Calculated properties

At the PBEsol level, hexagonal SrPtSb in P-6m2, #187 shows a mass per unit volume of 8.55 g/cm^3 and a N(E_F) of 0.47 per eV per atom. At the PBE level, trigonal MgSb2O6 in P-31m, #162 shows a mass per unit volume of 5.51 g/cm^3, an energy above the convex hull of competing phases of 51 meV per atom and a cohesive energy of 4.50 eV per atom. In the lab, MgSb2O6 (bystromite, P42/mnm) shows a density of 5.7 g/cm³. According to r²SCAN, monoclinic LaBi3O4S2 in Pm, #6 has a mass per unit volume of 7.99 g/cm^3 and a cohesive energy of 4.44 eV per atom. At the r²SCAN level, AgMoO2(AsO4) in P-1 shows a mass per unit volume of 5.19 g/cm^3 and a cohesive energy of 4.61 eV per atom. According to rev-vdW-DF2, hexagonal LuCl3 in P63/mmc, #194 has a mass per unit volume of 3.74 g/cm^3 and an energy above the convex hull of competing phases of 108 meV per atom. In the lab, LuCl3 (monoclinic, C2/m) shows a density of 3.98 g/cm³ (298 K, X-ray density). According to r²SCAN, cubic SnS in P213, #198 has a mass per unit volume of 4.53 g/cm^3, an energy above the convex hull of competing phases of 38 meV per atom and a cohesive energy of 3.56 eV per atom. When SnS (Pnma) is measured, the cohesive energy is 682 kJ/mol, or 3.53 eV per atom (heats of formation). When SnS (herzenbergite, Pnma) is measured, the density is 5.2 g/cm³ (from X-ray cell). According to r²SCAN, orthorhombic CuAl2Ge2As5 in Imm2, #44 has a mass per unit volume of 4.73 g/cm^3, an energy above the convex hull of competing phases of 28 meV per atom, a cohesive energy of 3.58 eV per atom and a N(E_F) of 0.06 per eV per atom. According to rev-vdW-DF2, monoclinic SBr3Cl in Pc, #7 has a mass per unit volume of 3.36 g/cm^3.